Calculated properties

| compound | space group | case | functional | DOS within ~0.2 eV of EF [states/eV per atom] |
|---|---|---|---|---|
| distorted 1T-niobium ditelluride | - | - | LDA | 0.424 |
| Ag₃Pd₂Sn | C2, No. 5 | pressurized to 5 GPa | r2SCAN+SOC | 0.315 |
| cobalt digermanide | P4₂/mnm, No. 136 | - | HSEsol+SOC | 0.281 |
| Nb₂Mn₃Co | R-3m, No. 166 | - | WC | 1.089 |